DFT results

According to r2SCAN+U, SrMnSbO₆ in P312, no. 149 has an O 2p orbital occupancy per atom of 5.0 and an occupied O 2p band centre relative to EF of -2.12 eV.
According to r2SCAN, TiCu₂P₂ in P3̄m1, no. 164 has an absorption cross section per unit volume of a small sphere in water from 400 to 700 nm of 13 μm²/μm³ and an absorption cross section per unit volume of a small sphere in water from 700 to 1350 nm of 4.4 μm²/μm³.